First-principles data

CuRu₂ (P6₃/mmc) was studied in r2SCAN-L, where its theoretical electronic band gap equals 0.00 eV.
Within DFT (r2SCAN), CdCu₂GeSe₃Te (Cm) is found to have an average volume per atom of 24.4 A^3/atom.